Task: estimate the RPBE on rescaled rev-vdW-DF2 geometries result for a substitutional Cu impurity at a lattice site 4.5 Å beneath the (111) surface of Pd (remark: the same calculation in rev-vdW-DF2 missed its lab check on pure metals).
Answer: ΔE_sub (Cu from Cu(s), Pd to Pd(s)) -0.28 eV

Q: What does (RPA+rSE)@PBEsol//r2SCAN+rVV10 give for the reaction O(surface) + H2S(g) → S(surface) + H2O(g) on initially bare bixbyite In2O3(111), after replacing 0.6 O per nm² by S (periodic surface cell, 1.78 nm² in area) (remark: not checked against measurements)?
A: The average reaction energy from zero to this coverage is -1.02 eV.

Q: What does CCSD(T)//ωB97X-D3(BJ) give for the gas-phase dissociative ionization e⁻ + AlCl(NHMe) → AlCl + NHMe⁺ (rearranged) + 2 e⁻ (remark: not checked against measurements)?
A: The thermodynamic energy threshold E_thr at 0 K is 8.13 eV.

Task: estimate the r²SCAN result for a Ga atom (bonded to 4 O; 3.83 Å from the defect) at interstitial H (charge -1; as H on metal; nearest metals Ga at 1.7 Å, Zn at 1.8 Å, Ga at 2.5 Å, In at 2.9 Å and In at 3.2 Å) in amorphous InGaZnO4 (cooled at 3 K/ps) (remark: such values missed their lab check; a learned potential made the glass; usually not the lowest form at this charge).
Answer: C_Q(⁷¹Ga) 10.9 MHz and asymmetry parameter of the nuclear quadrupole interaction 0.67

Task: estimate the r²SCAN result for interstitial C at the coincidence interface of C54 TiSi2(001) with Ti-terminated TiN(111) (one solute atom per 1.38 nm², matched at 7:19 surface cells, rotated by 4.2°, TiN strained by -3.1% and -3.6%, with a the shortest axis and c the longest) (remark: not checked against measurements; an idealized interface, with no sites tried inside the TiN; may not be fully relaxed; the host has moments that may be an artifact; the interface was relaxed in a higher electronic state; the conductor would break within itself first).
Answer: ΔE_FS of an interstitial solute, bulk TiSi2 site to TiN fracture surface (negative if bound) -1.94 eV

Q: What does PBEsol ΔSCF on r2SCAN geometries give for the point defect Y_Si in 4H-carborundum (4H polytype, charge -1, on the Si site with 4 C at 1.88 to 1.89 Å, atom: Si with 4 C at 1.81 to 1.93 Å, 3.1 Å from the defect) (remark: such values missed their lab check; the frozen core may make Si's shifts 10 to 20% too large)?
A: The Si 2p binding energy shift with respect to the corresponding site in the pristine bulk is -0.52 eV and the ΔE_B(Si 2p) relative to the perfect-crystal Si site average is -0.50 eV.

Task: estimate the r2SCAN + T-matrix and Boltzmann transport result for the point defect Cl_As in ZB gallium monoarsenide (1×10²⁰ cm⁻³ neutral defects, Cl displaced from the lattice site after relaxation) (remark: this method missed its lab check; rough, as an atom is too loosely held to be harmonic).
Answer: relative reduction in κ_ph (300 K) 69 % and added lattice thermal resistivity Δ(1/κ_L) at 300 K 52 m K/kW

Q: What does HSE give for the point defect Mn_Al in sapphire (aluminum(III) oxide) (remark: less sure for a partly filled d or f shell; the host's gap may be too narrow; this method missed its lab check)?
A: The charge-state transition level (+/0) referenced to the VBM is 2.68 eV, the donor ionization energy (+/0) is 5.43 eV, the acceptor ionization energy (0/-) is 3.86 eV and the charge-state transition level (0/-) under the CBM is 4.25 eV.

Q: What does scalar-relativistic PBE0 give for a neutral In atom interacting with a neutral La atom in vacuum (zero of energy at infinitely separated atoms, lowest electronic state obtained) (remark: not checked against measurements)?
A: The interatomic potential energy U(r) at r = 1.4 Å is 61.27 eV, the interatomic potential energy U(r) at r = 1.5 Å is 42.77 eV, the interatomic potential energy U(r) at r = 1.6 Å is 29.68 eV, the interatomic potential energy U(r) at r = 1.8 Å is 13.81 eV, the interatomic potential energy U(r) at r = 2 Å is 5.902 eV and the interatomic potential energy U(r) at r = 2.2 Å is 2.027 eV.

Q: What does r2SCAN-D4/SMD//B3LYP-D4 give for the reaction H2O2 + SiH(OH)3 → H2O + Si(OH)4 in aqueous solution (1 M undissociated species in pure water, implicit solvent only) (remark: checked against only a few measurements)?
A: The Gibbs free energy change for the reaction at 25 °C is -444.7 kJ/mol.

Task: estimate the ωB97M-V//ωB97X-D3(BJ) result for gaseous TeF2 (name: tellurium difluoride) (remark: not checked against measurements).
Answer: vertical ionisation energy (VIE) 9.34 eV, adiabatic IE 9.25 eV, vertical EA 0.70 eV and VDE of the anion 3.17 eV

Task: estimate the CCSD(T)//PBE0-D3(BJ) result for the gas-phase reaction PBr → P + Br.
Answer: BDE at 298 K 252.8 kJ/mol

Task: estimate the HSE06 on r2SCAN geometries result for bulk SiGe (F-43m) in which 3.7% of the silicon sites are occupied by bismuth (impurity density 8.7×10²⁰ cm⁻³) (ordered alloy supercell, periodic charge-neutral doping, pristine r2SCAN lattice constants, SOC not included) (remark: not checked against measurements).
Answer: E_F − E_C (undoped host with the same number of electrons in jellium) 0.269 eV

Q: What does HSE06 ΔSCF on r2SCAN+rVV10 geometries give for a surface O atom (bonded to Si, and to Mg of the adsorbate; accepting an H bond from O; 0.2 Å below the adsorbate-free surface's top heavy atom) beside the adsorbed product of the step O-H* + O-Mg(C5H5)* → (O)2Mg* + CpH (earlier: MgCp2 binds at O-H and loses Cp as CpH) on a-SiO2 with OH coverage of 4.1 nm⁻² (θ = 0.69 nm⁻²) (remark: its lab check passed, but had no case like this; one small patch, and a learned potential made the glass; the surface is metastable, as it has a lower form; the product may have lower forms)?
A: The E_B(O 1s) (adsorbate-free surface E_vac = 0, calibrated to one experimental line) is 536.60 eV and the O 1s core-level shift with respect to the substrate line is -1.57 eV.

Q: What does r2SCAN on r2SCAN+rVV10 geometries give for a C atom (bonded to H, 2 C and Hf; one of 5 alike) of intact adsorbed HfCp(NMe2)3 on clean CoSi2(111) surface with Si–Co–Si trilayer termination (θ = 0.91 nm⁻²) (remark: the hole is probably overscreened in this small cell; a charge-transfer final state, so the main line may lie higher)?
A: The Bader charge of C with the core hole (hole charge included) is -1.29 e and the number of electrons gained by the adsorbate on core-hole formation from Bader analysis, which overestimates the charge transfer is 0.77.

Q: What does r2SCAN-D4//ωB97X-D3(BJ) give for the gas-phase dissociative electron attachment e⁻ + RhCp(CO)(NMe3) → Rh(CO)(NMe3)⁻ + Cp (remark: not checked against measurements)?
A: The thermodynamic energy threshold E_thr at 0 K is 2.08 eV.

Q: What does r2SCAN-D4//ωB97X-D3(BJ) give for the gas-phase abstraction Rh(Me-amd)(CO)2 + H → Rh(CH3NC(CH3)NCH2)(CO)2 + H2 (Me-amd: N,N'-dimethylacetamidinate) (remark: the same calculation in ωB97M-V missed its lab check on activation energies)?
A: The enthalpic barrier at 298 K from infinitely separated reactants along the doublet reaction path is -19.2 kJ/mol.

Task: estimate the rev-vdW-DF2 result for the band of the bend of CH bonded to two C and Hf (the 4th highest in wavenumber of 5 such; 5 modes per cell) at the reacting site after the step N-H* + Hf(MeCp)2Me(OMe) → N-Hf(MeCp)2(OMe)* + CH4 on β-Si3N4(0001) functionalized with NH2 at 6.0/nm² and NH at 6.0/nm² (computational cell 1.5 nm² in area) (remark: not checked against measurements; the product may have lower forms).
Answer: integrated IR absorption intensity per cell, polarised along the surface normal 31 km/mol

Task: estimate the ωB97M-V//ωB97X-D3(BJ) result for the gas-phase dissociative electron attachment e⁻ + LaCl2(SMe) → LaCl2 + SMe⁻ (remark: not checked against measurements).
Answer: thermodynamic energy threshold E_thr at 0 K 2.00 eV

Q: What does r2SCAN+rVV10 give for Ca and Si co-doped wurtzite GaN (25% and 25% of cation sites, respectively) (zero pressure, one Ga24Ca12Si12N48 SQS) (remark: not checked against measurements)?
A: The lattice parameter a is 3.279 angstrom and the cell parameter c is 5.173 angstrom.

Q: What does PBE0-D3(BJ)/SMD//B3LYP-D4 give for the aqueous cleavage of the Sn-O bond of Sn(OH)3-OGa(OH)2(H2O) (a cluster model of an oxide of In, Ga, Zn or Sn, such as IGZO or ITO) by HF with H3O⁺ (pathway with the new ligand coordinating to the metal first, 3 additional explicit waters, preformed etchant complex at 1 mol/L) (remark: this method missed its lab check; the metal has fewer neighbors than in many solids, so may react far more easily than its film; the metal may hold too few waters; ωB97M-V's barriers on metals are below measured ones; forms with a further bridge, which can be much lower, were left out)?
A: The Δ‡G at 25 °C (greatest increase from the reactants or any preceding local minimum) is 48.0 kJ/mol and the log10 of the reaction rate per bond in 1/s from the Eyring equation at 25 °C with the preassociated etchant complex at 1 M is 4.4.

Task: estimate the HSE06 on r2SCAN geometries result for an In atom (bonded to 4 O; to 5 O without the defect; 2.15 Å from the defect) at an O vacancy holding one H (charge +1; as H on metal; the missing O was bonded to 2 In and 2 Ga; nearest metals In at 2.2 Å, Ga at 2.4 Å, Ga at 2.4 Å, In at 2.8 Å and Ga at 3.4 Å) in amorphous In-Ga mixed oxide with a molar In-to-Ga ratio of 1:1 (remark: such values missed their lab check, which had only other elements; a learned potential made the glass).
Answer: ¹¹⁵In C_Q -145 MHz

Q: What does RPBE ΔSCF on r2SCAN+rVV10 geometries give for an I atom (bonded to 3 W of the surface) of reacted EtI (split into C2H5 (on W) and I (on W)) on pristine W(110) (θ = 0.88 nm⁻²) (remark: its lab check passed, but had no case like this; other products may be lower)?
A: The I 3d5/2 BE (vs. E_F, one-point calibration to experiment) is 620.27 eV.

Q: What does LAK + Boltzmann transport give for bcc W(110) under a thin melt-quenched Ta layer (layer of 28 atoms per nm², mean of 2 samples, 114 Å² surface cell) (remark: the same calculation in r2SCAN missed its lab check; a learned potential made the layer; so thin a layer can crystallize, which makes the result depend on the cell; the samples are probably one ordered structure)?
A: The diffusivity of surface scattering, 1 - p (0 if perfectly specular) is 0.015, the one surface's contribution to (ρ − ρ_0)d in a thick film, averaged over all current directions is 0.25 μΩ cm nm, the surface-scattering contribution to the resistivity–thickness product per surface, thick-film limit, current along [001] is 0.21 μΩ cm nm and the surface-scattering contribution to the resistivity–thickness product per surface, thick-film limit, current along [1-10] is 0.29 μΩ cm nm.

Task: estimate the a collision-limit estimate on PBE0-D3(BJ) result for the gas-phase reaction CHI3 → CI3 + H (remark: not checked against measurements).
Answer: log₁₀ of the upper-bound high-pressure-limit rate coefficient in s⁻¹ at 200 °C -23.4, log₁₀ of the upper-bound high-pressure-limit rate coefficient in s⁻¹ at 300 °C -16.3 and log₁₀ of the upper-bound high-pressure-limit rate coefficient in s⁻¹ at 400 °C -11.4

Task: estimate the rev-vdW-DF2//r2SCAN+rVV10 result for the reaction NH3(g) → NH2* + H* (dissociative adsorption; NH2 goes to the Ga atom and H to the N atom) at two bonded surface atoms (bare Ga and bare N) on clean GaN(10-10) with one In atom substituted at the nearest same-type surface site not bonded to the reaction site (slab model with a 1.32 nm² lateral cell) (remark: not checked against measurements; the adsorbed state is at another site).
Answer: binding energy before reaction (negative if bound) -1.53 eV

Task: estimate the transition-state theory on optB88-vdW//r2SCAN+rVV10 result for the reaction HfCpCl3 → C5H4Cl3Hf* + H* (by C-H scission; HfCpCl3 = trichloro(cyclopentadienyl)hafnium) at a full inhibitor layer of (dimethylamino)trimethylsilane (bound by SiMe3(NMe2) → SiC5H14N* + ½ H2; 1.9 per nm²) on bare Ru(0001) (1.57 nm² cell, gas at 10 Pa) (remark: not checked against measurements; from a constrained structure, not a true saddle; the inhibitors move aside, over an unknown barrier; the top may be a constrained point on the way into the layer; with estimated vibrations).
Answer: log10 of the net rate per site in s⁻¹ at 150 °C, ignoring competing reactions -2.5, log10 of the net rate per site in s⁻¹ at 250 °C, ignoring competing reactions -2.4 and log10 of the net rate per site in s⁻¹ at 350 °C, ignoring competing reactions -2.3

Q: What does transition-state theory on rev-vdW-DF2//r2SCAN+rVV10 give for the reaction C4H9S* + H2 → BuSH + H* at a full inhibitor layer of butanethiol (bound by BuSH → C4H9S* + ½ H2; 5.6 per nm²) on TiN(100) (clean surface) (A = 1.78 nm², P = 10 Pa) (remark: r2SCAN+rVV10 missed its lab check on layers' densities and losses; a higher saddle may lie on the way; an unconfirmed saddle; the loss may only thin the layer; with estimated vibrations)?
A: The log10 of the net rate per site in s⁻¹ at 150 °C, ignoring competing reactions is -6.7, the log10 of the net rate per site in s⁻¹ at 250 °C, ignoring competing reactions is -3.9, the log10 of the net rate per site in s⁻¹ at 350 °C, ignoring competing reactions is -2.4 and the log10 of the net rate per site in s⁻¹ at 450 °C, ignoring competing reactions is -1.5.

Task: estimate the r2SCAN on r2SCAN+rVV10 geometries result for a Cl atom (bonded to Hf, and to Al of the surface; one of 4 alike) of intact adsorbed HfCl4 on pristine NiAl (110) facet (θ = 1.08 nm⁻²).
Answer: net Bader charge of the chlorine atom in the ground state -0.71 e, Bader charge of Cl with the core hole (hole charge included) -0.06 e and number of electrons gained by the adsorbate on core-hole formation from Bader analysis, which overestimates the charge transfer 0.53

Task: estimate the B3LYP-D4/C-PCM result for the intermediate in the aqueous cleavage of the Si-Ge bond of SiH(GeH3)(OH)-GeH3 (a cluster model of SiGe) by water (3 further explicit waters, in pure water, direct path with no adduct; at this point: with the bond broken and a new group on the center).
Answer: Si(central)–Ge(leaving) bond length 4.106 angstrom

Q: What does r2SCAN+rVV10 give for anatase TiO2 with 4 Al for Ti and 2 O vacancies in 12 formula units (one quasi-random cell, stress-free, space group P1) (remark: not checked against measurements)?
A: The effective coordination number of Al is 4.8, the largest deviation of Al from its ideal lattice site is 0.41 angstrom and the largest deviation of O from its ideal lattice site is 1.18 angstrom.

Task: estimate the r2SCAN+rVV10 result for the reaction OH* + imidazole → N2C3H3* + H2O on amorphous HfO2 with 6.7 OH per nm² (1.19 nm² cell) (remark: not checked against measurements; one patch of a glass that a learned potential made; other bonds change too).
Answer: reaction energy to the fully separated products, referenced to the separated reactants 1.08 eV and energy required to desorb the gaseous product 2.02 eV